DFT results

When In2O3 (Ia-3) with I on 1.04% of the O sites (4.8×10²⁰ cm⁻³) (periodic array of neutral dopants, at the undoped r2SCAN lattice, no spin-orbit coupling) is calculated with r2SCAN (remark: not checked against measurements), the Fermi level relative to the conduction band minimum in the rigid-band model of the undoped host with the same number of electrons is 0.845 eV and the density of states at EF with the host bands unperturbed and EF shifted to give the same electron concentration is 1.1e+21 per eV per cm³.

We ran TASK on r²SCAN geometries on Ge-doped α-Ga₂O₃ (R-3c) with 3.12% of the Ga sites substituted (1.3×10²¹ cm⁻³) (periodic array of neutral dopants, at the undoped r2SCAN lattice, no spin-orbit coupling) (remark: not checked against measurements) and found that its Fermi level referenced to the CBM in the charged, jellium-compensated undoped cell with as many conduction electrons is 1.214 eV.

We ran TASK on r²SCAN geometries on Cl-doped CdTe (F-43m, 9.0×10²⁰ cm⁻³, 6.25% of Te sites substituted) (periodic array of neutral dopants, at the undoped r2SCAN+rVV10 lattice, no spin-orbit coupling) (remark: not checked against measurements) and found that its Fermi level relative to the conduction band minimum in the rigid-band model of the undoped host with the same number of electrons is 1.025 eV and its density of states at EF with the host bands unperturbed and EF shifted to give the same electron concentration is 5.3e+21 per eV per cm³.

When chlorine-doped cubic ZnS (space group F-43m), 1.56% S-site substitution, 4.0×10²⁰ cm⁻³ (periodic array of neutral dopants, at the undoped r2SCAN lattice, no spin-orbit coupling) is calculated with r2SCAN (remark: not checked against measurements), the Fermi level relative to the conduction band minimum is 0.716 eV.

We ran TASK on r²SCAN geometries on sulfur-doped cubic BN (space group F-43m), 6.25% N-site substitution, 5.3×10²¹ cm⁻³ (periodic array of neutral dopants, at the undoped r2SCAN lattice, no spin-orbit coupling) (remark: not checked against measurements) and found that its Fermi level referenced to the CBM in the charged, jellium-compensated undoped cell with as many conduction electrons is 1.211 eV.

When InN (space group P63mc) with 1.39% Si occupancy of the In sites (4.5×10²⁰ Si atoms per cm³) (periodic array of neutral dopants, at the undoped r2SCAN lattice, no spin-orbit coupling) is calculated with TASK on r²SCAN geometries (remark: not checked against measurements), the Fermi level relative to the conduction band minimum in the rigid-band model of the undoped host with the same number of electrons is 1.173 eV and the density of states at EF with the host bands unperturbed and EF shifted to give the same electron concentration is 9.7e+20 per eV per cm³.

We ran LAK on r²SCAN geometries on Te-doped AlP (F-43m, 7.6×10²⁰ cm⁻³, 3.12% of P sites substituted) (periodic array of neutral dopants, at the undoped r2SCAN lattice, no spin-orbit coupling) (remark: not checked against measurements; the Fermi level is uncertain) and found that its Fermi level relative to the conduction band minimum is 0.295 eV.

We ran r2SCAN on rutile GeO₂ (P42/mnm) with H at 2.08% of the O positions and a dopant density of 1.5 × 10²¹ /cm³ (periodic array of neutral dopants, at the undoped r2SCAN lattice, no spin-orbit coupling) (remark: not checked against measurements) and found that its Fermi level referenced to the CBM in the charged, jellium-compensated undoped cell with as many conduction electrons is 1.288 eV.

We ran TASK on r²SCAN geometries on Br-substituted ZnSe (F-43m, Se-site dopant fraction 6.25%, dopant concentration 1.4×10²¹ cm⁻³) (periodic array of neutral dopants, at the undoped r2SCAN lattice, no spin-orbit coupling) (remark: not checked against measurements; the sampled k-points may miss some valleys) and found that its Fermi level relative to the conduction band minimum is 1.217 eV.

We ran HSE06 on r²SCAN geometries on Te-doped BAs (F-43m, 5.7×10²⁰ cm⁻³, 1.56% of As sites substituted) (periodic array of neutral dopants, at the undoped r2SCAN lattice, no spin-orbit coupling) (remark: not checked against measurements) and found that its Fermi level relative to the conduction band minimum in the rigid-band model of the undoped host with the same number of electrons is 0.205 eV and its density of states at EF with the host bands unperturbed and EF shifted to give the same electron concentration is 4.5e+21 per eV per cm³.

When Ge-substituted BP (F-43m, B-site dopant fraction 3.12%, dopant concentration 1.3×10²¹ cm⁻³) (periodic array of neutral dopants, at the undoped r2SCAN lattice, no spin-orbit coupling) is calculated with TASK on r²SCAN geometries (remark: not checked against measurements), the Fermi level referenced to the CBM in the charged, jellium-compensated undoped cell with as many conduction electrons is 0.318 eV.

We ran r2SCAN on antimony-doped cubic SrTiO₃ (space group Pm-3m), 6.25% Ti-site substitution, 1.0×10²¹ cm⁻³ (periodic array of neutral dopants, at the undoped r2SCAN lattice, no spin-orbit coupling) (remark: not checked against measurements; forms that distort the whole host were lower) and found that its Fermi level relative to the conduction band minimum in the rigid-band model of the undoped host with the same number of electrons is 0.151 eV and its density of states at EF with the host bands unperturbed and EF shifted to give the same electron concentration is 1.3e+22 per eV per cm³.

When S-doped InSb (F-43m, 4.5×10²⁰ cm⁻³, 3.12% of Sb sites substituted) (periodic array of neutral dopants, at the undoped r2SCAN+rVV10 lattice, no spin-orbit coupling) is calculated with r2SCAN (remark: not checked against measurements), the Fermi level relative to the conduction band minimum in the rigid-band model of the undoped host with the same number of electrons is 0.942 eV and the density of states at EF with the host bands unperturbed and EF shifted to give the same electron concentration is 2.6e+21 per eV per cm³.

When BP (F-43m) with Ge on 1.56% of the B sites (6.7×10²⁰ cm⁻³) (periodic array of neutral dopants, at the undoped r2SCAN lattice, no spin-orbit coupling) is calculated with r2SCAN (remark: not checked against measurements), the Fermi level relative to the conduction band minimum in the rigid-band model of the undoped host with the same number of electrons is 0.193 eV and the density of states at EF with the host bands unperturbed and EF shifted to give the same electron concentration is 5.2e+21 per eV per cm³.

We ran TASK on r²SCAN geometries on In-site-doped In₂O₃ (Ia-3) with [Re]/([Re] + [In]) = 3.12% (9.5×10²⁰ cm⁻³) (periodic array of neutral dopants, site beside 6 O, at the undoped r2SCAN lattice, site symmetry -3, no spin-orbit coupling) (remark: not checked against measurements) and found that its Fermi level referenced to the CBM in the charged, jellium-compensated undoped cell with as many conduction electrons is 1.119 eV.

When anatase TiO₂ (I41/amd) with a 3.12% Sb fraction on the Ti sublattice (9.1×10²⁰ cm⁻³) (periodic array of neutral dopants, at the undoped r2SCAN lattice, no spin-orbit coupling) is calculated with LAK on r²SCAN geometries (remark: not checked against measurements), the Fermi level relative to the conduction band minimum is 0.299 eV.

When Se-substituted BAs (F-43m, As-site dopant fraction 6.25%, dopant concentration 2.3×10²¹ cm⁻³) (periodic array of neutral dopants, at the undoped r2SCAN lattice, no spin-orbit coupling) is calculated with HSE06 on r²SCAN geometries (remark: not checked against measurements), the Fermi level relative to the conduction band minimum in the rigid-band model of the undoped host with the same number of electrons is 0.450 eV and the density of states at EF with the host bands unperturbed and EF shifted to give the same electron concentration is 9.2e+21 per eV per cm³.

When InN (space group P63mc) with 2.78% Ge occupancy of the In sites (8.9×10²⁰ Ge atoms per cm³) (periodic array of neutral dopants, at the undoped r2SCAN lattice, no spin-orbit coupling) is calculated with r2SCAN (remark: not checked against measurements), the Fermi level referenced to the CBM in the charged, jellium-compensated undoped cell with as many conduction electrons is 1.585 eV.

When O-substituted AlN (P63mc, N-site dopant fraction 6.25%, dopant concentration 3.0×10²¹ cm⁻³) (periodic array of neutral dopants, at the undoped r2SCAN lattice, no spin-orbit coupling) is calculated with r2SCAN (remark: not checked against measurements; the Fermi level is uncertain; the sampled k-points may miss some valleys), the Fermi level relative to the conduction band minimum is 1.460 eV.

When InN (space group P63mc) with 1.39% O occupancy of the N sites (4.5×10²⁰ O atoms per cm³) (periodic array of neutral dopants, at the undoped r2SCAN lattice, no spin-orbit coupling) is calculated with r2SCAN (remark: not checked against measurements), the Fermi level referenced to the CBM in the charged, jellium-compensated undoped cell with as many conduction electrons is 1.255 eV.

When MgZnO₂ in space group Pmc2₁ with 3.12% In substitution on the Mg sublattice, 6.6×10²⁰ cm⁻³ (ordered alloy, periodic array of neutral dopants, at the undoped r2SCAN lattice, no spin-orbit coupling) is calculated with r2SCAN (remark: not checked against measurements), the Fermi level referenced to the CBM in the charged, jellium-compensated undoped cell with as many conduction electrons is 0.754 eV.

When yttrium-doped cubic SrTiO₃ (space group Pm-3m), 6.25% Sr-site substitution, 1.0×10²¹ cm⁻³ (periodic array of neutral dopants, at the undoped r2SCAN lattice, no spin-orbit coupling) is calculated with LAK on r²SCAN geometries (remark: not checked against measurements; forms that distort the whole host were lower), the Fermi level referenced to the CBM in the charged, jellium-compensated undoped cell with as many conduction electrons is 0.149 eV.

We ran r2SCAN on GaSb (F-43m) with S on 6.25% of the Sb sites (1.1×10²¹ cm⁻³) (periodic array of neutral dopants, at the undoped r2SCAN+rVV10 lattice, no spin-orbit coupling) (remark: not checked against measurements) and found that its Fermi level relative to the conduction band minimum in the rigid-band model of the undoped host with the same number of electrons is 0.659 eV and its density of states at EF with the host bands unperturbed and EF shifted to give the same electron concentration is 6.5e+21 per eV per cm³.

When chlorine-doped cubic ZnS (space group F-43m), 6.25% S-site substitution, 1.6×10²¹ cm⁻³ (periodic array of neutral dopants, at the undoped r2SCAN lattice, no spin-orbit coupling) is calculated with TASK on r²SCAN geometries (remark: not checked against measurements; the sampled k-points may miss some valleys), the Fermi level referenced to the CBM in the charged, jellium-compensated undoped cell with as many conduction electrons is 0.990 eV.

We ran r2SCAN on S-substituted BP (F-43m, P-site dopant fraction 6.25%, dopant concentration 2.7×10²¹ cm⁻³) (periodic array of neutral dopants, at the undoped r2SCAN lattice, no spin-orbit coupling) (remark: not checked against measurements) and found that its Fermi level relative to the conduction band minimum in the rigid-band model of the undoped host with the same number of electrons is 0.468 eV and its density of states at EF with the host bands unperturbed and EF shifted to give the same electron concentration is 9.4e+21 per eV per cm³.

When Se-substituted BP (F-43m, P-site dopant fraction 3.12%, dopant concentration 1.3×10²¹ cm⁻³) (periodic array of neutral dopants, at the undoped r2SCAN lattice, no spin-orbit coupling) is calculated with TASK on r²SCAN geometries (remark: not checked against measurements), the Fermi level relative to the conduction band minimum in the rigid-band model of the undoped host with the same number of electrons is 0.318 eV and the density of states at EF with the host bands unperturbed and EF shifted to give the same electron concentration is 6.4e+21 per eV per cm³.

When Sn-substituted GaSb (F-43m, Ga-site dopant fraction 6.25%, dopant concentration 1.1×10²¹ cm⁻³) (periodic array of neutral dopants, at the undoped r2SCAN+rVV10 lattice, no spin-orbit coupling) is calculated with HSE06 on r²SCAN geometries (remark: not checked against measurements; the sampled k-points may miss some valleys), the Fermi level relative to the conduction band minimum is 0.587 eV.

When anatase TiO₂ (I41/amd) doped with Cl on 3.12% of the O sites (1.8×10²¹ cm⁻³) (periodic array of neutral dopants, at the undoped r2SCAN lattice, site symmetry m, no spin-orbit coupling) is calculated with r2SCAN (remark: not checked against measurements), the Fermi level relative to the conduction band minimum in the rigid-band model of the undoped host with the same number of electrons is 0.449 eV and the density of states at EF with the host bands unperturbed and EF shifted to give the same electron concentration is 8.6e+21 per eV per cm³.

When anatase TiO2 (I41/amd) with Ta on 3.12% of the Ti sites (9.1×10²⁰ cm⁻³) (periodic array of neutral dopants, at the undoped r2SCAN lattice, no spin-orbit coupling) is calculated with LAK on r²SCAN geometries (remark: not checked against measurements), the Fermi level relative to the conduction band minimum is 0.309 eV.

When Te-doped AlAs (F-43m, 3.4×10²⁰ cm⁻³, 1.56% of As sites substituted) (periodic array of neutral dopants, at the undoped r2SCAN lattice, no spin-orbit coupling) is calculated with LAK on r²SCAN geometries (remark: not checked against measurements), the Fermi level relative to the conduction band minimum in the rigid-band model of the undoped host with the same number of electrons is 0.198 eV and the density of states at EF with the host bands unperturbed and EF shifted to give the same electron concentration is 2.8e+21 per eV per cm³.

When α-Ga₂O₃ (R-3c) with 1.56 at.% of the Ga sublattice occupied by Ge (6.5×10^20 cm^-3) (periodic array of neutral dopants, at the undoped r2SCAN lattice, no spin-orbit coupling) is calculated with LAK on r²SCAN geometries (remark: not checked against measurements), the Fermi level relative to the conduction band minimum is 0.860 eV.

When In-site-doped In₂O₃ (Ia-3) with [Se]/([Se] + [In]) = 3.12% (9.5×10²⁰ cm⁻³) (periodic array of neutral dopants, site beside 6 O, at the undoped r2SCAN lattice, site symmetry 1, no spin-orbit coupling) is calculated with LAK on r²SCAN geometries (remark: not checked against measurements; another form is close in energy, and other methods may prefer it), the Fermi level relative to the conduction band minimum in the rigid-band model of the undoped host with the same number of electrons is 1.172 eV and the density of states at EF with the host bands unperturbed and EF shifted to give the same electron concentration is 1.6e+21 per eV per cm³.